crystal  system  theory  remark  ΔE$_{seg}$ from the slab center, negative if favorable [eV per Sr]
slab model of the tetragonal ZrO$_{2}$ (101) surface (P42/nmc, free-standing, 6 cation layers)  indexed on a 3.6 × 3.6 × 5.2 Å cell, with 2 H2O taken up on each face, doped with 1 Sr for Zr and 1 O vacancy per 45 Å² cell, dopants in the outermost cation layer  one-shot HSE06 on r2SCAN+rVV10 orbitals and geometries  the same calculation in r2SCAN+rVV10 missed its lab check; includes a rearrangement of a face with the dopants in the middle  -1.746